Computed values

DFT (r2SCAN) predicts that tetragonal ThMg₂Sn₂(112) (P4/mmm, no. 123) has a surface energy σ of 0.77 J/m².